Simulation summary

Calculations on the perfect screw dislocation in GaP (F-43m) (Burgers vector 1/2⟨110⟩, line along ⟨110⟩, core structure: shuffle set, in the middle of a six-membered ring, dipole array with cores 19 Å apart) with HSE06 on r2SCAN geometries (remark: the same calculation in r2SCAN missed its lab check; the lowest core is split in two, so its energy depends on the cell) yield a core energy above that of the lowest structure in r2SCAN of 0.094 eV/Å.